First-principles data

r2SCAN+rVV10 gives a (101̄1)-oriented γ-In₂Se₃ surface (P6₁, No. 169) a surface energy σ of 0.47 J/m². r2SCAN+rVV10 predicts that PrOBr (P4/nmm, No. 129) (remark: 4f levels left out) has a calculated electronic band gap of 4.79 eV.